According to r2SCAN+rVV10, amorphous Ge33Sb26Te30S11 (remark: a learned potential made the glass; this method failed its lab check; its conductivities tend to be low) has a thermal conductivity (Allen-Feldman, 600 K) of 0.166 W m-1 K-1.